* cyclo[C(CH3)CH2CH2CHCH] adsorbed on Rh(100): RPBE//rev-vdW-DF2 (remark: the same calculation in rev-vdW-DF2 missed its lab check) formation energy referenced to gas-phase CH<sub>4</sub> and H<sub>2</sub> 6.11 eV
* β-Si<sub>3</sub>N<sub>4</sub> (No. 176), complex formed by Ge replacing Si and Ge replacing Si (Ge<sub>Si</sub>–Ge<sub>Si</sub>), total magnetic moment 1 μB for q = -1 and 0 μB for q = -2, metastable configuration at q = -2: HISS (remark: one charge is never the lowest (negative U); such values missed their lab check) vertical optical ionization energy, electron to the conduction band, initial charge state -2 2.42 eV, vertical emission energy for radiative capture of a hole by the defect in charge state -2 4.20 eV
* bare (-111) surface of monoclinic ZrO<sub>2</sub>, F atom (bonded to B) of intact adsorbed BF3, 0.75 nm⁻² coverage: HSE06 ΔSCF on r2SCAN+rVV10 geometries (remark: not checked against measurements) F 1s binding energy shift relative to F bonded to B in gas-phase BF<sub>3</sub> -3.80 eV
* TaSi2 (P6222), Sb on Si's site: r2SCAN q<sub>Bader</sub>(Sb) -0.44 e, local magnetic moment on Sb 0 μ_B, relaxation volume ΔV<sub>rel</sub> 9.2 Å3, minimum Sb-Ta distance 2.68 angstrom, minimum Sb-Si distance 2.69 angstrom